{"formula": "amorphous Si₃N₄ surface with 4.3 NH₂ nm⁻² and 4.3 NH nm⁻²", "case": "MoCl5 adsorbed on a full inhibitor layer of CF3C2H4SH (bound by CF3C2H4SH + NH2* → C3H4SF3* + NH3; 3.4 per nm²), less one molecule per cell,, 1.16 nm² surface unit cell, gas-phase pressure of 10 Pa", "xc": "transition-state theory on rev-vdW-DF2//r²SCAN+rVV10", "remark": "not checked against measurements; one patch of a glass that a learned potential made; the reference layer relaxed to a lower form; the slab has a lower form; with estimated vibrations", "log10 of the equilibrium fractional coverage by the intact molecule, ignoring reactions (400 °C)": -7.8}
{"formula": "rutile TiO2", "case": "(110) film strained 25% of the way to the lattice of MoO2, space group Imma, the ideal rutile cell's axes a ≤ b, single domain at 0 K and fixed strain", "xc": "r²SCAN+rVV10 with PBEsol's Born charges and ε∞", "remark": "this method missed its lab check; undoped rutile TiO2 comes out much too soft", "lowest principal static permittivity": 147, "middle principal static permittivity": 166, "highest principal static permittivity": 246}
{"formula": "2H-tungsten disulfide", "case": "W-site vanadium, dopant-favourable growth limit, (Δμ_V, Δμ_W) = (-3.09, -2.63) eV with respect to the elements", "xc": "r²SCAN+rVV10 with HSE06 band edges + a hydrogenic model with r²SCAN's band mass", "remark": "not checked against measurements", "formation energy with Fermi level at valence band top (charge 0) [eV]": 0.31}
{"formula": "bare Mo(110)", "case": "bis(ethylcyclopentadienyl)ruthenium adsorbed on a full inhibitor layer of acetic acid (bound by AcOH → C2H3O* + O* + ½ H2; 3.9 per nm²), 1.54 nm² cell", "xc": "transition-state theory on optB88-vdW//r²SCAN+rVV10", "remark": "not checked against measurements; with estimated vibrations", "Arrhenius activation energy of molecular desorption (250 °C) [eV]": 1.07, "log10 of the rate constant of molecular desorption in s⁻¹ (150 °C)": 5.4, "log10 of the rate constant of molecular desorption in s⁻¹ (250 °C)": 7.9, "log10 of the rate constant of molecular desorption in s⁻¹ (350 °C)": 9.5}